Calculated properties

[optB88-vdW//rev-vdW-DF2] the reaction SiF3CH3* → SiF2CH3* + F* on Si-terminated C54-TiSi2(111) (remark: not checked against measurements): ΔE of reaction with adsorbates at infinite separation = 0.25 eV
[r2SCAN + Landauer transport] Σ83 (119)[1-10] symmetric tilt grain boundary in fcc Ir (remark: this method missed its lab check): RA = 0.576 fΩ m², average electron reflection coefficient = 53.9 %, area-normalised Landauer conductance, G/A = 0.9348 ×10¹⁵ S/m²